{"compound": "SrBi2ZrO6", "space_group": "R-3", "system": "lattice parameters set to CaBi2ZrO6 values", "method": "LDA", "theoretical band gap [eV]": 2.3}
{"compound": "TiWPtAl3", "space_group": "Amm2", "system": "-2% strain applied along the [010] axis", "method": "PBEsol+DMFT", "largest lasting moment of a d shell in the paramagnet [μB]": 0.086, "largest instantaneous moment of a d shell [μB]": 1.602, "mass enhancement of the quasiparticles": 1.079}
{"compound": "β-MoO3", "space_group": "P21/c", "method": "PET-OMat-S (machine-learned potential)", "highest zone-centre vibration of the computed cell [cm⁻¹]": 940.2}
{"compound": "MgHf2O5", "space_group": "Cmcm", "method": "PBEsol", "volume [Å³ per atom]": 13}
{"compound": "L10 VPt", "system": "+1% isotropic strain within the (001) plane", "method": "PET-OMat-S (machine-learned potential)", "energy relative to the unstrained cell [meV/atom]": 3.456, "mean in-plane stress, positive in tension [GPa]": 3.749}
{"compound": "AlBr2I", "space_group": "P-1", "method": "HSE06+D3", "theoretical band gap [eV]": 4.7}
{"compound": "IrPdSi2", "space_group": "Pmn2_1", "method": "HISS", "density of states within about 0.2 eV of the Fermi level [states/eV per atom]": 0.102}
{"compound": "RbKH2I4", "space_group": "I222", "method": "MACE-MPA-0 (machine-learned potential)", "remark": "without LO-TO splitting", "highest zone-center phonon [cm⁻¹]": 820}
{"compound": "RuPt2Al4", "space_group": "R-3m", "system": "-1% strain applied along the [0001] axis", "method": "v2-sregTM", "theoretical band gap [eV]": 0.0}
{"compound": "CdMg3TeSSe2", "space_group": "Amm2", "method": "MGGAC", "electron effective mass [electron masses]": 0.26}
{"compound": "InAl3N4", "space_group": "Amm2", "system": "-1.6% strain applied along the [100] axis", "method": "B1WC", "theoretical band gap [eV]": 3.1}
{"compound": "MoO2Cl2", "space_group": "Pmc2_1", "method": "SCAN+rVV10", "formation energy [eV per atom]": -1.7, "measured": "MoO2Cl2 (phase not stated): formation enthalpy -173.1 kcal/mol"}
{"compound": "CsTbS2", "space_group": "P6_3/mmc", "method": "SevenNet-l3i5 (machine-learned potential)", "lowest optical phonon at the zone centre (negative if imaginary) [cm⁻¹]": 32.07}
{"compound": "Cu2InScO4", "space_group": "C2/m", "system": "lattice parameters set to Cu2InAlO4 values", "method": "r2SCAN", "mean distance to the nearest neighbour [Å]": 1.858, "mean distance from the Sc site to its 6 nearest neighbours [Å]": 2.057}
{"compound": "AlGaTe3", "space_group": "P2_1/m", "method": "HSE06+D3(BJ)", "remark": "doubtful", "hole mass (harmonic mean over directions) [m_e]": 0.424}
{"compound": "LaCaAuAg", "space_group": "F-43m", "method": "r2SCAN", "volume [Å³ per atom]": 26}